Simulation summary

hybrid DFT (HSE06) run on RuMgO4 (No. 88) (remark: doubtful: it includes the strain energy of another functional's geometry) finished: formation energy = -1.30 eV/atom
vdW-DF run on Sc5As4Te (No. 71) (remark: doubtful: it includes the strain energy of another functional's geometry) finished: formation energy = -1.36 eV/atom